DFT results

Calculations on monoclinic Cl$_{8}$Na$_{2}$NpPu [P2/m] with r²SCAN+rVV10 yield a b-axis electron effective mass of 47 m0.